Formula	Space group	System	Functional	Result
Mg2Zn2Si4P3N5	P1	+2% uniaxial strain along [100]	DFT (PBE)	elastic strain energy 4.183 meV/atom; uniaxial stress σ (positive in tension) 4.873 GPa
A-type lanthana	-	biaxial ε_∥ = +3%, (0001) plane	PET-OMat-S (machine-learned potential)	elastic strain energy 18.15 meV/atom; mean in-plane stress σ_∥ (positive = tensile) 5.672 GPa